Computed values

Formula & System & Method & Remark & Segregation energy from a substitutional site in bulk NiSi2 (negative if bound) (most stable site) [eV] \\
\hline
Sb substituting for Si at the Σ5 (310)[001] symmetric tilt grain boundary in fluorite NiSi2 & 1 solute atom per 0.92 nm² & r²SCAN & not checked against measurements & -1.26 \\